First-principles data

Crystal & System & Functional & Remark & Contribution of the assigned motion to the band [%] \\
\hline
amorphous SiO2 with 4.1 OH per nm² & band of the rock of CH2 bonded to C and N (mixed with the rock of CH3 bonded to C; the lower in wavenumber of 2 such; 3 modes per cell) at the reacting site before the step O-H* + O-Hf(NEtMe)3* → (O)2Hf(NEtMe)2* + HNEtMe (earlier: Hf(NEtMe)4 binds at O-H and loses NEtMe as HNEtMe), 1.5 nm² cell & r²SCAN+rVV10 & one small patch, and a learned potential made the glass & 46 \\
otherwise hydrogen-saturated 2×1 silicon (001) surface & band of the umbrella of GeH3 bonded to Si (mixed with the umbrella of GeH3 bonded to Ge; one mode per cell) at the reacting site after the step Ge2H6(g) → GeH3* + GeH3* (at neighbouring atoms of two dimers in one row (bare Si and bare Ge)), 2.4 nm² cell & r²SCAN+rVV10 & the product may have lower forms & 56 \\